First-principles data

Within r2SCAN meta-GGA, NaSbO3 in R-3c is found to have a K0 of 162 GPa. Within DFT (PBEsol), CaPd2Ga2 in I4/mmm is found to have a shear modulus of elasticity of 29 GPa and a Young's modulus of 79 GPa. K2BaIrO4 in I-4m2 was studied in r2SCAN meta-GGA, where its volume per atom equals 17.7 Å3/atom. Within band alignment in G0W0 (on r2SCAN's bands), the (102) surface plane of RbPb2IBr4 in I4/mcm (against: water) (remark: about 0.8 eV less on a face of like energy) is found to have a height of the G0W0 conduction band minimum above the proton reduction level at pH 7 of 0.64 eV and a limiting driving force for water splitting at pH 7 on the most stable surface (G0W0) of 0.64 eV. Ac2Pd6Si in P4mm was studied in r2SCAN meta-GGA, where its density ρ equals 10.49 g/cc, its decomposition energy (negative if stable) equals 29 meV/atom, its cohesive energy per atom equals 4.87 eV/atom and its DOS at the Fermi level equals 0.45 per eV per atom. Within r2SCAN+rVV10, CsLa2PS2 in R-3m is found to have a K0 of 50 GPa. Ca2CoMnSi2O10 in P-1 was studied in r2SCAN meta-GGA, where its largest atomic magnetic moment equals 2.37 μB, its saturation magnetisation μ_0M_s equals 0.00 T and its energetic preference for ferromagnetism over the lowest-lying alternative ordering equals -63 meV per magnetic atom. Na2MgHfTe4 in P2/m was studied in the study of doping limits (r2SCAN+rVV10, against HSE06's band edges), where its p-type doping limit relative to the valence band maximum equals 0.17 eV and its n-type doping limit (E_CBM − EF) equals -0.36 eV. Within r2SCAN meta-GGA, SrAl2O(BO3)2 in P21/m is found to have an enthalpy of formation of -3.00 eV/atom. Sc5Ti4Pt18 in F-43m was studied in r2SCAN meta-GGA (remark: the magnetic order is undecided), where its largest atomic magnetic moment equals 0.10 μB, its saturation magnetisation μ_0M_s equals 0.01 T and its modulus of the electron spin polarization P(EF) equals 2 %. Within r2SCAN+rVV10, InZr2AsTe2 in P-3m1 is found to have a density ρ of 6.73 g/cc, a cohesive energy per atom of 4.74 eV/atom and a DOS at the Fermi level of 0.284 per eV per atom. AlO(OH) in Pnma was studied in r2SCAN meta-GGA, where its area-weighted mean surface energy from the Wulff construction equals 0.79 J m-2, its relative area of the most exposed facet family in the Wulff construction equals 73 %, its particle flatness (Wulff model) equals 1.03, its crystal elongation from the Wulff construction equals 2.42, its sphericity of the Wulff shape equals 0.80 and its formation energy of a 5 nm nanoparticle equals -2.405 eV/atom. When AlO(OH) (boehmite, Cmcm) is measured, the mean surface energy is 0.5 J/m² (surface enthalpy). Within DFT (PBEsol), ScZrN2 in Cmmm is found to have an enthalpy of formation of -2.04 eV/atom. Within HSE06 hybrid DFT, NaMgAl3N4 in P-1 is found to have a calculated Eg (direct) of 4.15 eV and a density ρ of 2.97 g/cc. Within HSE06 hybrid DFT, PdW4S8 in P63mc is found to have a calculated VBM–CBM gap of 1.13 eV. K3LiMo6Se8 in P-1 was studied in r2SCANh, where its calculated VBM–CBM gap equals 1.46 eV.